Calculated properties

Compound & Symmetry & System & Functional & Result \\
\hline
tetragonal In$_4$Ga$_3$AlN$_8$ & P$\bar{4}$, no. 81 & (001) biaxial strain, ε = +3% & HSE06@PBE & calculated energy band gap 1.52 eV \\
trigonal ScGe$_2$SbSe$_5$ & P3m1, no. 156 & - & rev-vdW-DF2 & cell volume per atom 24.1 A^3/atom \\